1. TiZr3Rh4 (Pmmm, orthorhombic): r2SCAN meta-GGA electronic DOS in a window of about ±0.2 eV centered on the Fermi energy 0.857 states/eV per atom
2. TaSn2S2Se4 (P3m1, trigonal): r2SCAN+rVV10 volume 24.0 A^3/atom
3. La2Pd4Al3Si (P-4m2, tetragonal): DFT (PBEsol) (remark: doubtful) electronic DOS in a window of about ±0.2 eV centered on the Fermi energy 0.653 states/eV per atom
4. Hf2Se (P6_3/mmc, hexagonal): PET-MAD-S 1.6 (machine-learned potential) polycrystalline shear modulus in the Voigt-Reuss-Hill approximation 63.09 GPa, Young's modulus (Voigt–Reuss–Hill average) 157.1 GPa, elastic stiffness coefficient c11 146.6 GPa, elastic stiffness coefficient c12 66.19 GPa, elastic stiffness coefficient c13 65.97 GPa, elastic stiffness coefficient c33 265.0 GPa